Calculated properties

- SnGe$_2$S$_3$Se$_3$ (space group P31m): LDA mixing energy relative to GeSSe and SnSSe in the P3m1 structure 12.31 meV per atom